With HSE06, we obtain for Bi2SmLi3 [P-3m1] (remark: 4f levels left out) a computed electronic band gap of 0.00 eV.